| Formula | Space group | Theory | Ratio of bulk modulus to shear modulus | Longitudinal speed of sound [km/s] | v_t [km/s] | Average speed of sound [km/s] | T_Debye [K] | Minimal lattice thermal conductivity (k_min) [W/(m K)] |
|---|---|---|---|---|---|---|---|---|
| AgCuInGaTe4 | No. 82 | r2SCAN+rVV10 | 2.59 | 3.58 | 1.81 | 2.03 | 194 | 0.41 |